Calculated properties

Q: What does transition-state theory on optB88-vdW//r²SCAN+rVV10 (no better than guessing on published processes) give for the initial uptake of PH3 with no inhibitor on Si(110), with one H on each top Si atom versus amorphous SiO2 with 4.1 OH per nm² (10 Pa precursor partial pressure) (remark: r2SCAN+rVV10 missed its lab check on sticking probabilities; first steps on ideal surfaces, not a film's selectivity; one patch of a glass that a learned potential made; the limits are for a further step that takes 1 s or no time; the slab has a lower form; this approach missed its lab check on selectivity)?
A: The lower limit of log10 of the uptake rate on H-terminated Si(110) over that on SiO2 (400 °C) is 0.1, the lower limit of log10 of the uptake rate on H-terminated Si(110) over that on SiO2 (500 °C) is 0.2, the lower limit of log10 of the uptake rate on H-terminated Si(110) over that on SiO2 (600 °C) is 0.2, the upper limit of log10 of the uptake rate on H-terminated Si(110) over that on SiO2 (400 °C) is 5.7, the upper limit of log10 of the uptake rate on H-terminated Si(110) over that on SiO2 (500 °C) is 5.2 and the upper limit of log10 of the uptake rate on H-terminated Si(110) over that on SiO2 (600 °C) is 4.7.